First-principles data

Task: estimate the hybrid DFT (HSE06) result for a scheelite strontium tungstate(101) slab (I4₁/a) (14.8 Å film).
Answer: surface energy per unit area 0.55 J/m^2

Task: estimate the hybrid DFT (HSE06) result for the (110) surface of Fe5WSi4 (P4/mmm) (7.7 Å film).
Answer: calculated VBM–CBM gap 0.00 eV

Q: What does SevenNet-l3i5+D3(BJ) (machine-learned potential) give for a 2D sheet of Sn₂HfSe₆ (P3̄1m) (3 layers)?
A: The energy of cleavage is 0.36 J/m^2.

Q: What does DFT (r2SCAN) give for the neutral Pt vacancy (V_Pt) in Pt₂RhB (Pmmn) (32-atom cell, from the pure elements)?
A: The ΔE_f is 1.25 eV.

Q: What does PET-OMAD-S (machine-learned potential) give for WVSiC₃ (Cm)?
A: The volume is 11.4 Å³/atom.

Task: estimate the DFT (r2SCAN) result for Y5Ag (P4/mmm).
Answer: incompressibility 43 GPa

Task: estimate the r2SCAN+D3(BJ) result for a sheet of W2Se3Te (P2/m) (1 layer).
Answer: m_e* 0.38 mₑ

Task: estimate the hybrid DFT (HSE06) result for a neutral In-on-Ag antisite defect (In_Ag) in InAgCa₂ (Fm3̄m) (32-atom cell).
Answer: D(E) averaged from about 0.4 eV below to about 0.4 eV above E_F 0.486 states/eV per atom

Q: What does DFT (r2SCAN) give for NiPt₂Ir₃ (P1̄)?
A: The volume is 14.0 Å³/atom.

Q: What does DFT (r2SCAN) give for Sc₄La₂Ge₃O₂ (I4/mmm)?
A: The ΔE_f is -1.83 eV atom⁻¹.

Task: estimate the hybrid DFT (HSE06) result for Al₂CoTeO₈ (Cmmm).
Answer: net magnetization 0.08 μ_B/atom

Task: estimate the DFT (r2SCAN) result for a 2D sheet of Mn₃VTe₈ (R3̄m) (1 layer).
Answer: vacuum work function 4.95 eV

Task: estimate the DFT (PBEsol) result for a neutral Te self-interstitial (Teᵢ) in HgIn₂Te₂ (P1̄) (30-atom cell) (remark: doubtful: a label or description may not fit the structure that was computed).
Answer: maximum atomic displacement in the host lattice 2.825 Å

Q: What does DFT (r2SCAN) give for the neutral O vacancy (V_O) in Cu₂YLaO₂Te₂ (P4mm) (32-atom cell)?
A: The calculated largest E_g near the Fermi energy is 0.772 eV and the calculated E_gap (HOMO-LUMO) is 0.772 eV.

Task: estimate the hybrid DFT (HSE06) result for Ga₂BAs₂Sb (Imm2).
Answer: lattice parameter a 3.892 Å, b 11.63 Å, c-axis lattice parameter 5.596 Å, ρ 5.533 g/cm³, mean nearest-neighbour (NN) spacing 2.245 Å and mean bond length at the B site for 4-fold coordination 2.206 Å

Task: estimate the DFT (PBEsol) result for the (100) surface of PbSnS2 (Pmmn) (4.1 Å film).
Answer: valence band maximum below the vacuum level 4.80 eV